Simulation summary

Task: estimate the PBE0-D3(BJ)//ωB97X-D3(BJ) result for the gas-phase dissociation GeHMeCl2 → GeHMeCl + Cl (remark: not checked against measurements).
Answer: bond dissociation energy at 0 K 4.14 eV

Task: estimate the optB88-vdW//rev-vdW-DF2 result for the surface reaction WCl₅* + Zn* ⟶ WCl₄* + ZnCl* on the W(110) slab (remark: the same calculation in rev-vdW-DF2 missed its lab check; only an estimate, as no saddle converged).
Answer: activation barrier from the separately adsorbed reactants 0.01 eV